Computed values

| Crystal | Space group | Functional | Result |
|---|---|---|---|
| Ti₄NbIr | C2/m, monoclinic | r2SCAN | nearest-neighbour Ti–Ir distance 2.66 Å; nearest-neighbour Ti–Nb distance 2.74 Å |
| Li4Ni3Co3O12 | P-1 | r²SCAN+U | nearest-neighbour Co–O distance 1.85 Å; nearest-neighbour Ni–O distance 1.87 Å; nearest-neighbour Li–O distance 2.01 Å |
| La₂BiNF | I4̄m2, tetragonal | r2SCAN | density of states at the Fermi level with spin-orbit coupling 0.19 per eV per atom |
| Mg₂PdAu | Fm3̄m, cubic | r2SCAN | E_f -0.67 eV/atom |
| ZrCo₄Ga₃ | R3̄m, rhombohedral | r2SCAN | E_f -0.27 eV/atom |
| CaV₄O₉ | P4/n, tetragonal | r²SCAN+U | number of 3d electrons per vanadium atom in filled states 3.0; centre of gravity of the occupied V 3d states with respect to the top of the valence band -3.38 eV; number of 2p electrons per oxygen atom in filled states 4.9; centre of gravity of the occupied O 2p states with respect to the top of the valence band -3.90 eV |
| TlSc(SeO₄)₂ | C2/m, monoclinic | r2SCAN | number of 6s electrons per thallium atom in filled states 2.0; centre of gravity of the occupied Tl 6s states with respect to the top of the valence band -1.63 eV; number of 6p electrons per thallium atom in filled states 0.4; centre of gravity of the occupied Tl 6p states with respect to the top of the valence band -2.50 eV; number of 3d electrons per scandium atom in filled states 1.1; centre of gravity of the occupied Sc 3d states with respect to the top of the valence band -3.32 eV |
| RbGeIO₆ | P312, trigonal | GW (G0W0@r²SCAN) | theoretical minimum vertical gap between the valence and conduction bands 5.80 eV; quasiparticle renormalization factor Z at the VBM 0.78; quasiparticle weight at the conduction band minimum 0.83; theoretical Eg^SOC 5.66 eV; theoretical direct band gap with SOC 5.80 eV |
| MnCu₄Ga | Cmmm, orthorhombic | r2SCAN | net magnetic moment μ 0.64 μB per atom |
| K₂CeCu₂S₄ | C2/m, monoclinic | r2SCAN | r2SCAN Eg w/o SOC 0.34 eV |
| CuNbO3F | P-1 | r2SCAN | number of 2p electrons per fluorine atom in filled states 5.6; centre of gravity of the occupied F 2p states with respect to the top of the valence band -4.03 eV |
| Mg₃Pt₂Ge₃ | Cmcm, orthorhombic | r2SCAN | interband ε2 at 3 eV 15; interband ε2 at 5 eV 7.3 |
| Ra₂Yb(BO₃)₂ | C2/m, monoclinic | r2SCAN | volume per atom 14.7 Å³ per atom |
| Hf2Zr3Cu3 | Immm | r2SCAN | electronic density of states at the Fermi level N(EF) 0.76 per eV per atom |
| Sc₆Ir₅Zn | Immm, orthorhombic | r2SCAN | absorption cross section per particle volume (C_abs/V) for a small sphere immersed in water, 400 to 700 nm 22 μm²/μm³; absorption cross section per particle volume (C_abs/V) for a small sphere immersed in water, 700 to 1350 nm 3.7 μm²/μm³ |
| CuMg2V2O8 | P21/c | r²SCAN shifted to the HSE06 gap | real part of the refractive index at 589 nm with the electric field 36° off the a axis 1.97; index of refraction along b at a wavelength of 589 nm 2.07; index of refraction at 589 nm for light polarized 10° from the c-axis 2.11 |
| CaYCu₂Si₄ | Amm2, orthorhombic | r2SCAN | CIELAB lightness L* 78; color coordinate a* -1; b* (CIELAB color) 4; chroma C* 4 |
| Nb₂MoIr | P4/mmm, tetragonal | r2SCAN | interband ε2 at 3 eV 22; interband ε2 at 5 eV 16 |
| BaLa3Ag4 | P4/mmm | r2SCAN | mean imaginary part of the interband dielectric function from 800 to 2500 nm 19 |
| TbAuSn | P6₃mc, hexagonal | r2SCAN | B0 87 GPa |
| Sc6Ni5Pt | Cmmm | r2SCAN | density of states at the Fermi level with spin-orbit coupling 0.64 per eV per atom; cohesive energy per atom with spin-orbit coupling (SOC) 4.94 eV/atom |
| Mg₂Ti₂Pt₃ | R3m, rhombohedral | r2SCAN | E_f -0.86 eV/atom |
| Rb₄CaCe₃S₈ | R3̄m, rhombohedral | r²SCAN+rVV10 | net magnetic moment μ 0.12 μB per atom |
| SrMnCuGe₂ | I4̄m2, tetragonal | r2SCAN | modulus of rigidity (G) 49.9 GPa; elastic modulus 122 GPa; Poisson's ratio ν 0.22; mass density 6.00 g/cc; hydrostatic bulk modulus 72.2 GPa; universal elastic anisotropy index 0.18 |